Calculated properties

C8H8ClN3S (P-1); r2SCAN+rVV10; formation energy per atom -0.03 eV/atom
FeCu4Zn5 (P4/mmm); r²SCAN; formation energy per atom -0.08 eV/atom
Sc₅Ir₄Cu (P4/mmm, No. 123); r²SCAN; formation energy per atom -0.96 eV/atom
MgPdAu₂ (P4/mmm, No. 123); r²SCAN; formation energy per atom -0.54 eV/atom